compound	system	theory	¹⁴N isotropic hyperfine coupling constant [MHz]	¹⁴N dipolar HFCC A_dip (A∥ = A_iso + 2A_dip) [MHz]	¹⁴N quadrupole coupling constant e²qQ/h [MHz]	Voronoi spin population of the atom [electrons]
2H-AlN	substitutional B on the Al site complexed with the Al vacancy, charge -1, spin 1, about C1 symmetry, nucleus: N with 1 B at 1.59 Å and 2 Al at 1.94 to 1.95 Å, with the most spin	DD-PBE0 on HSE06 geometries	15.0	19.0	4.54	0.811